Computed values

According to DFT-LDA, polar orthorhombic (Pca21) HfO2 with Al on 3.12% of the cation sites and H on 1.56% of the anion sites (stress-free, one quasi-random Hf31AlO63H cell) (remark: not checked against measurements) has a unit-cell parameter a of 5.179 Å, a cell parameter b of 4.964 Å and a c-axis length of 4.980 Å.
At the r2SCAN+rVV10 level, rock salt Al0.67Sc0.33N with Ca on 2.08% of the cation sites and Ti on 2.08% of the cation sites (stress-free, one quasi-random Al30Sc16TiCaN48 cell) (remark: not checked against measurements) shows a unit-cell parameter a of 4.235 Å.
At the GGA-PBEsol level, zinc blende ZnO with Al on 8.33% of the cation sites and compensating vacancies on 4.17% of the cation sites (stress-free, one quasi-random Zn42Al4O48 cell) shows a unit-cell parameter a of 4.527 Å.
At the r²SCAN level, layered hexagonal phase of GaN containing beryllium at 25% and germanium at 25% of the cation sites, constrained to stay flat (stress-free, Ga24Be12Ge12N48 SQS supercell, one configuration) (remark: not checked against measurements) shows a unit-cell parameter a of 3.152 Å and a c-axis length of 4.893 Å.
According to r2SCAN+rVV10, layered hexagonal (held flat) Zn0.67Mg0.33O with Sc on 4.17% of the cation sites and compensating vacancies on 2.08% of the cation sites (stress-free, one quasi-random Zn29Mg16Sc2O48 cell) (remark: not checked against measurements) has a unit-cell parameter a of 3.451 Å and a c-axis length of 4.329 Å.
At the GGA-PBEsol level, rutile TiO2 with 2 Y for Ti and 1 Mo for Ti in 16 formula units (lowest arrangement found, stress-free, space group P1, the ideal rutile cell's axes a ≤ b) (remark: not checked against measurements; the rutile cell is partly reconstructed; the rutile cell can't hold a distortion that may lower it) shows a cell parameter a of 4.638 Å, a unit-cell edge length b of 4.663 Å, a cell length c of 3.027 Å, a cell volume per formula unit of 32.73 Å3 and a maximum angular distortion of the unit cell from 90° of 1.0 degrees.
At the GGA-PBEsol level, Pca2₁ Hf0.5Zr0.5O2 with Sc on 9.38% and V on 9.38% of the cation sites (stress-free, Hf13Zr13Sc3V3O64 SQS supercell, one configuration) (remark: not checked against measurements) shows a unit-cell parameter a of 5.267 Å, a cell parameter b of 5.000 Å and a c-axis length of 5.044 Å.
According to r2SCAN+rVV10, rock salt Al0.75Sc0.25N with Hf on 2.08% of the cation sites and C on 2.08% of the anion sites (stress-free, one quasi-random Al35Sc12HfCN47 cell) (remark: not checked against measurements) has a unit-cell parameter a of 4.189 Å.
According to GGA-PBEsol, NbAl3 in I4/mmm, tetragonal (D0₂₂ structure, at a hydrostatic pressure of 4 GPa) has an a-axis lattice constant of 3.790 Å and a unit cell dimension c of 8.485 Å.
According to GGA-PBEsol, Mg/Sb co-substituted anatase TiO2 with 4 Mg and 8 Sb on the Ti sublattice per 12 f.u. (lowest-energy configuration found, zero stress, space group Cm, ideal anatase axes with a ≤ b) (remark: not checked against measurements) has a cell parameter a of 3.941 Å, a unit-cell edge length b of 3.943 Å, a cell length c of 9.881 Å, a cell volume per formula unit of 38.38 Å3 and a maximum angular distortion of the unit cell from 90° of 0.3 degrees.
According to r²SCAN, Eu-substituted polar orthorhombic ZrO2 with Eu on 6.25% of cation sites and 1.56% of the O sites vacant to compensate it (stress-free, Zr30Eu2O63 SQS supercell, one configuration) (remark: not checked against measurements) has a unit-cell parameter a of 5.294 Å, a cell parameter b of 5.101 Å and a c-axis length of 5.140 Å.
According to r²SCAN, Zn0.67Mg0.33O in the sodium chloride structure with Li occupying 8.33% of the cation positions and 4.17% of the O positions left vacant to balance the charge (stress-free, Zn28Mg16Li4O46 SQS supercell, one configuration) (remark: not checked against measurements) has a unit-cell parameter a of 4.239 Å.
At the DFT-LDA level, rock-salt AlN co-doped with 12.5 at.% Zn and 12.5 at.% Sn (cation basis) (stress-free, Al36Zn6Sn6N48 SQS supercell, one configuration) (remark: not checked against measurements) shows a unit-cell parameter a of 4.129 Å.
At the r2SCAN+rVV10 level, perovskite-phase KTaO3 with Nb occupying 6 of the Ta sites in 8 formula units (single SQS realization, lattice and atoms fully relaxed at zero pressure, Cm, axes apc ≤ bpc ≤ cpc) (remark: not checked against measurements; one mode may be slightly unstable) shows a cell parameter a of 3.996 Å, a unit-cell edge length b of 3.996 Å, a cell length c of 4.004 Å, a cell volume per formula unit of 63.96 Å3, a ⟨B–X–B⟩ angle (B = octahedral cation, X = bridging anion) of 173.2 degrees and a maximum angular distortion of the unit cell from 90° of 0.1 degrees.
According to HSE, polar orthorhombic (Pca21) HfO2 with Ca on 6.25% of the cation sites and Nb on 12.5% of the cation sites (stress-free, one quasi-random Hf26Nb4Ca2O64 cell) (remark: not checked against measurements) has a unit-cell parameter a of 5.251 Å, a cell parameter b of 5.028 Å and a c-axis length of 5.078 Å.
At the r2SCAN+rVV10 level, Ga/Ta-substituted SrZrO3 in the perovskite structure (1 Zr-site Ga and 1 Zr-site Ta per 8 f.u.) (stress-free P-1 structure, most stable ordering found, pseudocubic frame with a ≤ b ≤ c) (remark: not checked against measurements) shows a cell parameter a of 4.057 Å, a unit-cell edge length b of 4.060 Å, a cell length c of 4.069 Å, a cell volume per formula unit of 67.01 Å3, a ⟨B–X–B⟩ angle (B = octahedral cation, X = bridging anion) of 158.8 degrees and a maximum angular distortion of the unit cell from 90° of 0.1 degrees.
At the GGA-PBEsol level, ZB Zn0.67Mg0.33O containing scandium dopants on 12.5% of cation sites and compensating cation vacancies at a site fraction of 6.25% (stress-free, Zn23Mg16Sc6O48 SQS supercell, one configuration) (remark: not checked against measurements) shows a unit-cell parameter a of 4.573 Å.
At the r2SCAN+rVV10 level, Ca-Ge co-doped wurtzite GaN with 12.5% Ca and 12.5% Ge on the cation sites (stress-free, Ga36Ca6Ge6N48 SQS supercell, one configuration) (remark: not checked against measurements) shows a unit-cell parameter a of 3.246 Å and a c-axis length of 5.241 Å.
According to r2SCAN+rVV10, wurtzite ZnO:In with 8.33% cation-site substitution and 4.17% of cation sites vacant for charge compensation (stress-free, Zn42In4O48 SQS supercell, one configuration) (remark: not checked against measurements) has a unit-cell parameter a of 3.267 Å and a c-axis length of 5.159 Å.
At the GGA-PBEsol level, zinc blende GaN co-doped with 8.33% Zn and 8.33% Ge on the cation sites (stress-free, Ga40Zn4Ge4N48 SQS supercell, one configuration) (remark: not checked against measurements) shows a unit-cell parameter a of 4.500 Å.
According to r2SCAN+rVV10, perovskite-phase BaZrO3 with Mg occupying 1 of the Ba sites in 8 formula units (stress-free, space group Amm2, pseudocubic axes a ≤ b ≤ c) (remark: not checked against measurements) has a cell parameter a of 4.151 Å, a unit-cell edge length b of 4.191 Å, a cell length c of 4.191 Å, a cell volume per formula unit of 72.91 Å3, a ⟨B–X–B⟩ angle (B = octahedral cation, X = bridging anion) of 166.8 degrees and a maximum angular distortion of the unit cell from 90° of 0.7 degrees.
According to DFT-LDA, layered hexagonal (held flat) GaN with Be on 4.17% of the cation sites and Si on 4.17% of the cation sites (stress-free, one quasi-random Ga44Be2Si2N48 cell) (remark: not checked against measurements) has a unit-cell parameter a of 3.247 Å and a c-axis length of 4.678 Å.
According to r2SCAN+rVV10, rock-salt GaN co-doped with 25 at.% Be and 25 at.% Zr (cation basis) (stress-free, Ga24Be12Zr12N48 SQS supercell, one configuration) (remark: not checked against measurements) has a unit-cell parameter a of 4.345 Å.
At the GGA-PBEsol level, a zb-Zn0.67Mg0.33O supercell with Na substituted at 8.33% of the cation positions and 4.17% of the O positions emptied to compensate (stress-free, Zn28Mg16Na4O46 SQS supercell, one configuration) (remark: not checked against measurements) shows a unit-cell parameter a of 4.600 Å.
According to GGA-PBEsol, BaTiO3 perovskite (1 Y replacing Ti, 1 H interstitial, 8-f.u. cell) (lowest-energy configuration found, zero stress, space group P1, pseudocubic axes with a ≤ b ≤ c) (remark: not checked against measurements) has a cell parameter a of 4.006 Å, a unit-cell edge length b of 4.054 Å, a cell length c of 4.122 Å, a cell volume per formula unit of 66.94 Å3, a ⟨B–X–B⟩ angle (B = octahedral cation, X = bridging anion) of 170.6 degrees and a maximum angular distortion of the unit cell from 90° of 0.3 degrees.
According to DFT-LDA, layered hexagonal (held flat) AlN with Ca on 16.7% of the cation sites and Zr on 16.7% of the cation sites (clamped to the wurtzite phase's (0001) plane at +2% biaxial strain, one quasi-random Al32Ca8Zr8N48 cell) (remark: not checked against measurements) has a unit-cell parameter a of 3.351 Å and a c-axis length of 4.490 Å.
At the GGA-PBEsol level, Pca2₁ HfO2 with Sr on 3.12% and Ta on 6.25% of the cation sites (stress-free, Hf29Ta2SrO64 SQS supercell, one configuration) (remark: not checked against measurements) shows a unit-cell parameter a of 5.237 Å, a cell parameter b of 5.026 Å and a c-axis length of 5.053 Å.
At the r2SCAN+rVV10 level, layered hexagonal (held flat) ZnO with Se on 4.17% of the anion sites (fully relaxed Zn48O46Se2 supercell) (remark: not checked against measurements) shows a unit-cell parameter a of 3.430 Å and a c-axis length of 4.561 Å.
According to GGA-PBEsol, layered hexagonal (held flat) Al0.75Sc0.25N with Si on 6.25% of the cation sites and compensating vacancies on 2.08% of the cation sites (clamped to the wurtzite phase's (0001) plane at +1% biaxial strain, one quasi-random Al32Sc12Si3N48 cell) (remark: not checked against measurements) has a unit-cell parameter a of 3.251 Å and a c-axis length of 4.422 Å.
According to r²SCAN, h-BN-like bulk ZnO (layers kept flat) with 4.17% of the cations replaced by Na and 2.08% of the O atoms removed for charge compensation (stress-free, Zn46Na2O47 SQS supercell, one configuration) (remark: not checked against measurements) has a unit-cell parameter a of 3.439 Å and a c-axis length of 4.453 Å.
At the r2SCAN+rVV10 level, rock-salt AlN co-doped with 12.5 at.% Be and 12.5 at.% Ti (cation basis) (stress-free, Al36Be6Ti6N48 SQS supercell, one configuration) (remark: not checked against measurements) shows a unit-cell parameter a of 4.054 Å.
At the DFT-LDA level, layered hexagonal phase of AlN containing zinc at 8.33% and titanium at 8.33% of the cation sites, constrained to stay flat (epitaxial constraint: wurtzite-phase (0001), biaxial strain +1%, single quasirandom configuration, Al40Zn4Ti4N48) (remark: not checked against measurements) shows a unit-cell parameter a of 3.151 Å and a c-axis length of 4.362 Å.